PET-OMAD-S (machine-learned potential) predicts that rhombohedral CdHgZr2S6 [R32] ((0001) in-plane biaxial strain of -1.6%) has a strain energy per atom of 4.657 meV/atom and a mean biaxial stress (tension positive) of -2.087 GPa.